cubic Ti9W9Re8Tc6 (space group Fm-3m)
functional: PBEsol
theoretical density: 14.46 g/cm3
energy above the lowest-energy combination of other phases: 60 meV/atom
D(E_F): 0.44 per eV per atom

tetragonal Na26Li2Mg24RhBi25 (space group P4)
functional: r2SCAN+rVV10
theoretical density: 4.97 g/cm3
energy above the lowest-energy combination of other phases: 38 meV/atom
cohesive energy per atom: 2.35 eV atom⁻¹
D(E_F): 0.23 per eV per atom

monoclinic Li8Zn4Al2VSbS16 (space group P2)
functional: r2SCAN+rVV10
theoretical density: 2.72 g/cm3
energy above the lowest-energy combination of other phases: 39 meV/atom
cohesive energy per atom: 3.75 eV atom⁻¹

Ba2Mg(BO3)2 (space group R-3m)
functional: r2SCAN+rVV10
theoretical density: 5.13 g/cm3
energy above the lowest-energy combination of other phases: -48 meV/atom
cohesive energy per atom: 6.35 eV atom⁻¹

SrLaSbO (space group P4/nmm)
functional: r2SCAN+rVV10
theoretical density: 5.73 g/cm3
cohesive energy per atom: 5.31 eV atom⁻¹

rhombohedral Li2Sn2TeSe2 (space group R-3m)
functional: r2SCAN+rVV10
theoretical density: 5.13 g/cm3
energy above the lowest-energy combination of other phases: 61 meV/atom
cohesive energy per atom: 3.35 eV atom⁻¹

triclinic SrCu15ZnGa8Al7Te32 (space group P1)
functional: HSEsol
theoretical density: 5.67 g/cm3
energy above the lowest-energy combination of other phases: 33 meV/atom

monoclinic SbPS3 (space group P21/c)
functional: r2SCAN+rVV10
theoretical density: 3.37 g/cm3
energy above the lowest-energy combination of other phases: 59 meV/atom
cohesive energy per atom: 3.35 eV atom⁻¹

orthorhombic TmV17B36 (space group Cmmm)
functional: r2SCAN
theoretical density: 5.51 g/cm3
energy above the lowest-energy combination of other phases: 25 meV/atom
D(E_F): 0.39 per eV per atom

Ru3Ga2Sb5 (space group I4/mmm)
functional: r2SCAN+rVV10
theoretical density: 8.89 g/cm3
cohesive energy per atom: 4.17 eV atom⁻¹
D(E_F): 0.115 per eV per atom

rhombohedral Hf2Ta5Ge2C6 (space group R-3m)
functional: r2SCAN+rVV10
theoretical density: 12.76 g/cm3
cohesive energy per atom: 8.00 eV atom⁻¹
D(E_F): 0.259 per eV per atom

monoclinic K2Pd2V2OS7 (space group P21)
functional: r2SCAN+U+rVV10
theoretical density: 3.16 g/cm3